{"formula": "lanthanum tungsten nitride LaWN3", "sg": "#161", "xc": "r²SCAN + SOC", "remark": "The undoped crystal's own electrons and holes change the coefficient by 10 μV/K or more up to 10¹⁸ per cm³ at 900 K, and the second set's often at heavier doping and lower temperature too. Those values hang on the gap, and on giving electrons and holes the same relaxation time. r2SCAN usually makes a gap too narrow. HSE06 gives these bands a gap of 1.91 eV", "undoped Seebeck coefficient α at 900 K (scattering rate ∝ DOS) [μV K⁻¹]": -323}
{"formula": "CdZnTeSe", "sg": "I212121", "xc": "r²SCAN + SOC", "remark": "The undoped crystal's own electrons and holes change the coefficient by 10 μV/K or more up to 10¹⁸ per cm³ at 900 K, and the second set's often at heavier doping and lower temperature too. Those values hang on the gap, and on giving electrons and holes the same relaxation time. r2SCAN usually makes a gap too narrow. HSE06 gives these bands a gap of 1.41 eV", "undoped Seebeck coefficient α at 600 K (scattering rate ∝ DOS) [μV K⁻¹]": -843, "undoped Seebeck coefficient α at 900 K (scattering rate ∝ DOS) [μV K⁻¹]": -563}
{"formula": "strontium magnesium bismuth antimonide Sr2MgBiSb", "sg": "#36", "xc": "HSE06 + SOC", "undoped Seebeck coefficient α at 600 K (scattering rate ∝ DOS) [μV K⁻¹]": -550, "undoped Seebeck coefficient α at 900 K (scattering rate ∝ DOS) [μV K⁻¹]": -393}
{"formula": "Ga2GeS", "sg": "#122", "xc": "r²SCAN + SOC", "remark": "The undoped crystal's own electrons and holes change the coefficient by 10 μV/K or more up to 10¹⁸ per cm³ at 900 K, and the second set's often at heavier doping and lower temperature too. Those values hang on the gap, and on giving electrons and holes the same relaxation time. r2SCAN usually makes a gap too narrow. HSE06 gives these bands a gap of 1.54 eV", "undoped Seebeck coefficient α at 900 K (scattering rate ∝ DOS) [μV K⁻¹]": -587}
{"formula": "magnesium platinum gold oxide MgPtAu2O4", "sg": "#10", "xc": "HSE06 + SOC", "undoped Seebeck coefficient α at 600 K (scattering rate ∝ DOS) [μV K⁻¹]": 503, "undoped Seebeck coefficient α at 900 K (scattering rate ∝ DOS) [μV K⁻¹]": 340}
{"formula": "MoO3", "sg": "Cmcm", "xc": "HSE06 + SOC", "undoped Seebeck coefficient α at 600 K (scattering rate ∝ DOS) [μV K⁻¹]": -928, "undoped Seebeck coefficient α at 900 K (scattering rate ∝ DOS) [μV K⁻¹]": -627}
{"formula": "sodium indium selenide NaInSe2", "sg": "#166", "xc": "r²SCAN + SOC", "undoped Seebeck coefficient α at 900 K (scattering rate ∝ DOS) [μV K⁻¹]": -809}
{"formula": "silver phosphide Ag3P11", "sg": "#8", "xc": "HSE06 + SOC", "undoped Seebeck coefficient α at 900 K (scattering rate ∝ DOS) [μV K⁻¹]": 711}